First-principles data

HSE06 gives a V_O-Sc_Hf pair in m-hafnia (O site surrounded by 3 Hf atoms averaging 2.08 Å away, m_tot(q = +2) = 1 μB, m_tot(q = +1) = 0 μB) (remark: the host itself traps this carrier about as well) a transition level above valence band (+2/+1) of 0.25 eV and a transition level below conduction band (+2/+1) of 5.46 eV. r2SCAN+rVV10 gives the reaction O-Al(OiPr)2* + H2O → O-Al(OH)(OiPr)* + iPrOH (co-reactant's ligand exchange; following O-H* + Al(OiPr)3 → O-Al(OiPr)2* + iPrOH; the grafted Al is bonded to one O and one OH of the surface) on (101) surface of α-cristobalite SiO2 with 4.9 Q³ silanols per nm² (computational cell spanning 1.63 nm^2) a length of the new Al-O bond in the product of 1.69 Å and a length of the new H-O bond in the product of 0.99 Å.